Q: What does RPBE give for grain-boundary diffusion of S along the (10-13)[1-210] symmetric tilt boundary of hcp Ru (remark: the same calculation in r2SCAN missed its lab check)?
A: The Arrhenius activation energy for diffusion along [1-210], including any point-defect formation term is 1.88 eV, the Arrhenius activation energy for diffusion along [30-3-2], including any point-defect formation term is 3.23 eV, the minimum activation energy over directions, referenced to bulk diffusion is -0.88 eV and the activation energy in the easiest direction minus the bulk value, plus the segregation energy is -2.13 eV.

Q: What does DFT (PBEsol) give for volume diffusion of silicon in rhodium (remark: the same calculation in r2SCAN missed its lab check)?
A: The activation energy of diffusion, E_a, with any defect formation energy included is 3.24 eV.

Q: What does DFT (PBEsol) give for volume diffusion of titanium in iridium (remark: the same calculation in r2SCAN missed its lab check)?
A: The activation energy of diffusion, E_a, with any defect formation energy included is 4.80 eV.

Q: What does DFT (PBEsol) give for Mg diffusion along the Σ9 (221)[1-10] symmetric tilt grain boundary in fcc Al (remark: the same calculation in r2SCAN missed its lab check; may depend on the cell's width)?
A: The Arrhenius activation energy for diffusion along [1-10], including any point-defect formation term is 0.70 eV, the minimum activation energy over directions, referenced to bulk diffusion is -0.63 eV and the activation energy in the easiest direction minus the bulk value, plus the segregation energy is -0.77 eV.

Q: What does DFT (PBEsol) give for Si diffusion along the Σ17 (530)[001] symmetric tilt grain boundary in bcc Mo (remark: the same calculation in r2SCAN missed its lab check)?
A: The Arrhenius activation energy for diffusion along [001], including any point-defect formation term is 2.03 eV, the Arrhenius activation energy for diffusion along [3-50], including any point-defect formation term is 2.62 eV, the minimum activation energy over directions, referenced to bulk diffusion is -2.04 eV and the activation energy in the easiest direction minus the bulk value, plus the segregation energy is -2.56 eV.

Q: What does r2SCAN meta-GGA give for Mg diffusion along the Σ5 (310)[001] symmetric tilt grain boundary in fcc Cu (remark: this method missed its lab check; may depend on the cell's width)?
A: The Arrhenius activation energy for diffusion along [001], including any point-defect formation term is 1.66 eV, the minimum activation energy over directions, referenced to bulk diffusion is -0.12 eV and the activation energy in the easiest direction minus the bulk value, plus the segregation energy is -1.05 eV.

Task: estimate the DFT (PBEsol) result for Al diffusion along the coincidence interface of Cu(111) with Ta-terminated trigonal Ta2N(0001) (matched at 13:9 surface cells, rotated by 13.9°, Ta2N strained by -1.2% and -1.2%) (remark: the same calculation in r2SCAN missed its lab check; an idealized interface).
Answer: Arrhenius activation energy for diffusion along [-101], including any point-defect formation term 1.61 eV, Arrhenius activation energy for diffusion along [1-21], including any point-defect formation term 1.61 eV, minimum activation energy over directions, referenced to bulk diffusion -0.37 eV and activation energy in the easiest direction minus the bulk value, plus the segregation energy -0.47 eV